Computed values

DFT (r2SCAN+U) run on murdochite-type Ni6MnO8 [Fm-3m], start: r²SCAN+U finished: r²SCAN+U bandgap before the G₀W₀ correction = 2.36 eV